We ran DFT (PBE) on La₂CdSn [Amm2] and found that its electronic density of states near the Fermi level (within about 0.2 eV) is 1.330 states/eV per atom and its Fermi-surface average of vF is 1.830 10⁵ m/s.

When ScNbPSe₂ [R3m] is calculated with r2SCAN+rVV10, the electronic density of states near the Fermi level (within about 0.2 eV) is 0.406 states/eV per atom.

When Hf₂Ti₂VN₅ [I4/mmm] (16 GPa) is calculated with DFT (PBE), the electronic density of states near the Fermi level (within about 0.2 eV) is 0.451 states/eV per atom.

We ran DFT (PBE) on Ag6AlBi [Pmm2] (+1.5% uniaxial strain along [010], other dimensions held) and found that its electronic density of states near the Fermi level (within about 0.2 eV) is 0.295 states/eV per atom.